| formula | space group | method | bulk modulus [GPa] |
|---|---|---|---|
| hexagonal YAu3B2 | P6/mmm, hexagonal | PBEsol | 165 |
| orthorhombic MgCdZn2O4 | Amm2, orthorhombic | PBEsol | 114 |
| tetragonal RhCu2In | P4/mmm, tetragonal | PBEsol | 166 |
| FeOsRhGe | F-43m | HSE06 | 245 |